First-principles data

compound  system  method  remark  s-like net spin within the atom's PAW radius [electrons]  p spin population ρp inside the atom's PAW sphere [electrons]
amorphous InGaZnO4  O atom (neighbours Zn at 1.94 Å (which has 3 O), Zn at 1.98 Å (4 O), Zn at 2.01 Å (3 O), Zn at 2.04 Å (5 O); 2.34 Å from the defect) at an O vacancy (charge +1; the missing O was bonded to 1 In, 1 Ga and 2 Zn; nearest metals Zn at 1.6 Å, Ga at 1.9 Å, Zn at 2.3 Å, In at 3.0 Å and Ga at 3.2 Å)  HSE06 on r²SCAN geometries  a learned potential made the glass; the structure isn't a minimum in HSE06; this form is never the stable one in HSE06  0.008  0.041